First-principles data

## mullite-type BiMn2O5, gap: HSE06, wavelength: 270, period: 100, width: 30, height: 150
r²SCAN with the gap of HSE06, with independent particles results
film refractive index at 270 nm: 3.00
optical constant k of the film at 270 nm: 0.89